crystal & system & functional & remark & result \\
\hline
densified vitreous SiO$_2$ & one H2O molecule, at rest in the lowest-energy site of one cell, centered 2.16 Å from the nearest atom of the pristine glass, shortest contact H–O 1.71 Å & r²SCAN+rVV10 & the glass is a bond-switching model & harmonic vibrational frequency of the guest's 7th highest mode with the glass atoms frozen 460 1/cm; harmonic vibrational frequency of the guest's 8th highest mode with the glass atoms frozen 300 1/cm; harmonic vibrational frequency of the guest's 9th highest mode with the glass atoms frozen 250 1/cm \\
Si$_{28}$B$_6$P$_4$O$_{75}$ glass (a borophosphosilicate with Si, B and P in the atomic proportions 14:3:2) & one H2O molecule, at rest in the lowest-energy site of one cell, centered 2.81 Å from the nearest atom of the pristine glass, shortest contact H–O 1.88 Å & r²SCAN+rVV10 & the glass is a bond-switching model & highest harmonic frequency from the guest-only partial Hessian 3780 1/cm; harmonic vibrational frequency of the guest's 2nd highest mode with the glass atoms frozen 3650 1/cm; 3rd highest harmonic vibrational wavenumber of the guest in the rigid glass 1640 1/cm; harmonic vibrational frequency of the guest's 4th highest mode with the glass atoms frozen 600 1/cm; harmonic vibrational frequency of the guest's 5th highest mode with the glass atoms frozen 410 1/cm; harmonic vibrational frequency of the guest's 6th highest mode with the glass atoms frozen 380 1/cm \\
OSG (SiCOH) with a Si-CH$_2$-Si to Si-O-Si ratio of 1:3 (Si$_{32}$C$_{16}$O$_{48}$H$_{32}$ cell) & one HF molecule, TS at the bottleneck of a single cell, center 2.26 Å from the nearest atom of the guest-free glass, closest contact d(H···H) = 1.99 Å & r²SCAN+rVV10 & the glass is a bond-switching model & highest harmonic frequency from the guest-only partial Hessian 3910 1/cm; harmonic vibrational frequency of the guest's 2nd highest mode with the glass atoms frozen 500 1/cm; 3rd highest harmonic vibrational wavenumber of the guest in the rigid glass 150 1/cm; harmonic vibrational frequency of the guest's 4th highest mode with the glass atoms frozen 120 1/cm; harmonic vibrational frequency of the guest's 5th highest mode with the glass atoms frozen 80 1/cm \\
a-SiCN:H with 39 at.% H (modeled as Si$_{36}$N$_{22}$C$_{28}$H$_{54}$) & one CO molecule, guest at the saddle point, in the migration bottleneck of one glass model, centred 2.1 Å from the nearest atom before gas insertion, tightest contact O to H 2.32 Å & r²SCAN+rVV10 & the glass is a bond-switching model; for the intact gas, which may also react with the glass & highest harmonic frequency from the guest-only partial Hessian 2150 1/cm; harmonic vibrational frequency of the guest's 2nd highest mode with the glass atoms frozen 210 1/cm; 3rd highest harmonic vibrational wavenumber of the guest in the rigid glass 150 1/cm; harmonic vibrational frequency of the guest's 4th highest mode with the glass atoms frozen 130 1/cm; harmonic vibrational frequency of the guest's 5th highest mode with the glass atoms frozen 70 1/cm \\
vitreous TiO$_2$ & one Ar atom, at rest in the lowest-energy site of one cell, centered 1.79 Å from the nearest atom of the pristine glass, shortest contact Ar–O 2.58 Å & r²SCAN+rVV10 & a learned potential made the glass; bonds of the glass change & highest harmonic frequency from the guest-only partial Hessian 220 1/cm; harmonic vibrational frequency of the guest's 2nd highest mode with the glass atoms frozen 130 1/cm; 3rd highest harmonic vibrational wavenumber of the guest in the rigid glass 90 1/cm \\
vitreous HfO$_2$ & one Ne atom, at rest in the lowest-energy site of one cell, centered 1.71 Å from the nearest atom of the pristine glass, shortest contact Ne–O 2.43 Å & r²SCAN+rVV10 & a learned potential made the glass; bonds of the glass change & highest harmonic frequency from the guest-only partial Hessian 270 1/cm; harmonic vibrational frequency of the guest's 2nd highest mode with the glass atoms frozen 210 1/cm; 3rd highest harmonic vibrational wavenumber of the guest in the rigid glass 170 1/cm \\
a-SiCN:H with 21 at.% H (modeled as Si$_{46}$N$_{32}$C$_{26}$H$_{28}$) & one CH4 molecule, most stable site in a single supercell, center 1.74 Å from the nearest unperturbed host atom, shortest guest–host distance d(H–H) = 2.13 Å, static & r²SCAN+rVV10 & the glass is a bond-switching model; bonds of the glass change; for the intact gas, which may also react with the glass; counted from a lower form of the glass & highest harmonic frequency from the guest-only partial Hessian 3130 1/cm; harmonic vibrational frequency of the guest's 2nd highest mode with the glass atoms frozen 3120 1/cm; 3rd highest harmonic vibrational wavenumber of the guest in the rigid glass 3080 1/cm; harmonic vibrational frequency of the guest's 4th highest mode with the glass atoms frozen 2980 1/cm; harmonic vibrational frequency of the guest's 5th highest mode with the glass atoms frozen 1530 1/cm; harmonic vibrational frequency of the guest's 6th highest mode with the glass atoms frozen 1520 1/cm \\
vitreous Si$_2$N$_2$O & one Kr atom, at rest in the lowest-energy site of one cell, centered 2.63 Å from the nearest atom of the pristine glass, shortest contact Kr–O 2.82 Å & r²SCAN+rVV10 & a learned potential made the glass & highest harmonic frequency from the guest-only partial Hessian 130 1/cm; harmonic vibrational frequency of the guest's 2nd highest mode with the glass atoms frozen 110 1/cm; 3rd highest harmonic vibrational wavenumber of the guest in the rigid glass 80 1/cm \\
amorphous SiBCN with 8% H (modelled as Si28B24N54C8H10) & one H2O molecule, at one cell's bottleneck, centred 2.17 Å from the nearest atom of the undisturbed glass, closest contact O to H 2.06 Å, at the transition state & r²SCAN+rVV10 & the glass is a bond-switching model; for the intact gas, which may also react with the glass; what the saddle joins is unconfirmed; the barrier is only a lower bound for its path & highest harmonic frequency from the guest-only partial Hessian 3750 1/cm; harmonic vibrational frequency of the guest's 2nd highest mode with the glass atoms frozen 3680 1/cm; 3rd highest harmonic vibrational wavenumber of the guest in the rigid glass 1610 1/cm; harmonic vibrational frequency of the guest's 4th highest mode with the glass atoms frozen 620 1/cm; harmonic vibrational frequency of the guest's 5th highest mode with the glass atoms frozen 490 1/cm; harmonic vibrational frequency of the guest's 6th highest mode with the glass atoms frozen 360 1/cm \\
amorphous Ta2O5 & one H2O molecule, at one cell's lowest site, centred 1.84 Å from the nearest atom of the undisturbed glass, closest contact H to O 1.55 Å, at rest & r²SCAN+rVV10 & a learned potential made the glass; bonds of the glass change; for the intact gas, which may also react with the glass & highest harmonic frequency from the guest-only partial Hessian 3440 1/cm; harmonic vibrational frequency of the guest's 2nd highest mode with the glass atoms frozen 2860 1/cm; 3rd highest harmonic vibrational wavenumber of the guest in the rigid glass 1580 1/cm; harmonic vibrational frequency of the guest's 4th highest mode with the glass atoms frozen 990 1/cm; harmonic vibrational frequency of the guest's 5th highest mode with the glass atoms frozen 840 1/cm; harmonic vibrational frequency of the guest's 6th highest mode with the glass atoms frozen 650 1/cm \\
amorphous silicon nitride with 20 at.% incorporated H (SiN:H, simulated as Si$_{44}$N$_{62}$H$_{26}$) & one NO molecule, most stable site in a single supercell, center 1.69 Å from the nearest unperturbed host atom, shortest guest–host distance d(N–N) = 2.11 Å, static & r²SCAN+rVV10 & the glass is a bond-switching model; the search can miss sites where the gas takes an electron or reacts & highest harmonic frequency from the guest-only partial Hessian 1730 1/cm; harmonic vibrational frequency of the guest's 2nd highest mode with the glass atoms frozen 440 1/cm; 3rd highest harmonic vibrational wavenumber of the guest in the rigid glass 240 1/cm; harmonic vibrational frequency of the guest's 4th highest mode with the glass atoms frozen 150 1/cm; harmonic vibrational frequency of the guest's 5th highest mode with the glass atoms frozen 110 1/cm; harmonic vibrational frequency of the guest's 6th highest mode with the glass atoms frozen 80 1/cm \\
organosilicate glass (SiCOH) with CH3/Si = 1 (Si$_{22}$C$_{22}$O$_{33}$H$_{66}$ model) & one NH3 molecule, at rest in the lowest-energy site of one cell, centered 2.46 Å from the nearest atom of the pristine glass, shortest contact H–O 2.27 Å & r²SCAN+rVV10 & the glass is a bond-switching model & highest harmonic frequency from the guest-only partial Hessian 3560 1/cm; harmonic vibrational frequency of the guest's 2nd highest mode with the glass atoms frozen 3540 1/cm; 3rd highest harmonic vibrational wavenumber of the guest in the rigid glass 3430 1/cm; harmonic vibrational frequency of the guest's 4th highest mode with the glass atoms frozen 1660 1/cm; harmonic vibrational frequency of the guest's 5th highest mode with the glass atoms frozen 1640 1/cm; harmonic vibrational frequency of the guest's 6th highest mode with the glass atoms frozen 1090 1/cm \\
porous OSG low-k dielectric (SiCOH) with Si:CH3 = 3:2 (represented by Si$_{27}$C$_{18}$O$_{45}$H$_{54}$) & one CH4 molecule, at one cell's lowest site, centred 2.9 Å from the nearest atom of the undisturbed glass, closest contacts H to H 2.53 Å and H to H 2.57 Å, at rest & r²SCAN+rVV10 & the glass is a bond-switching model & harmonic vibrational frequency of the guest's 13th highest mode with the glass atoms frozen 100 1/cm; harmonic vibrational frequency of the guest's 14th highest mode with the glass atoms frozen 80 1/cm \\
phosphosilicate glass with one P to eight Si (modelled as Si32P4O74) & one CO molecule, at one cell's lowest site, centred 2.93 Å from the nearest atom of the undisturbed glass, closest contact C to O 2.82 Å, at rest & r²SCAN+rVV10 & the glass is a bond-switching model & highest harmonic frequency from the guest-only partial Hessian 2180 1/cm; harmonic vibrational frequency of the guest's 2nd highest mode with the glass atoms frozen 200 1/cm; 3rd highest harmonic vibrational wavenumber of the guest in the rigid glass 150 1/cm; harmonic vibrational frequency of the guest's 4th highest mode with the glass atoms frozen 120 1/cm; harmonic vibrational frequency of the guest's 5th highest mode with the glass atoms frozen 100 1/cm; harmonic vibrational frequency of the guest's 6th highest mode with the glass atoms frozen 60 1/cm \\
sp²-bonded amorphous BN & one NH3 molecule, guest at the saddle point in one glass model's migration bottleneck, inside a ring with 9 B and 9 N members, centred 2.48 Å from the nearest atom before gas insertion, tightest contact H to N 1.96 Å & r²SCAN+rVV10 & the glass is a bond-switching model; for the intact gas, which may also react with the glass; the barrier is only a lower bound for its path; one of the path's saddles is unconfirmed, so the barrier may be too low; a lower path may be missing & highest harmonic frequency from the guest-only partial Hessian 3570 1/cm; harmonic vibrational frequency of the guest's 2nd highest mode with the glass atoms frozen 3540 1/cm; 3rd highest harmonic vibrational wavenumber of the guest in the rigid glass 3410 1/cm; harmonic vibrational frequency of the guest's 4th highest mode with the glass atoms frozen 1640 1/cm; harmonic vibrational frequency of the guest's 5th highest mode with the glass atoms frozen 1630 1/cm; harmonic vibrational frequency of the guest's 6th highest mode with the glass atoms frozen 1060 1/cm \\
non-crystalline SiO$_2$ with 1 mol of OH per 6 mol of Si (simulation cell Si$_{36}$O$_{75}$H$_6$) & one CO molecule, guest at the saddle point, in the migration bottleneck of one glass model, centred 2.33 Å from the nearest atom before gas insertion, tightest contact C to O 2.58 Å & r²SCAN+rVV10 & the glass is a bond-switching model; what the saddle joins is unconfirmed & highest harmonic frequency from the guest-only partial Hessian 2160 1/cm; harmonic vibrational frequency of the guest's 2nd highest mode with the glass atoms frozen 310 1/cm; 3rd highest harmonic vibrational wavenumber of the guest in the rigid glass 240 1/cm; harmonic vibrational frequency of the guest's 4th highest mode with the glass atoms frozen 160 1/cm; harmonic vibrational frequency of the guest's 5th highest mode with the glass atoms frozen 90 1/cm \\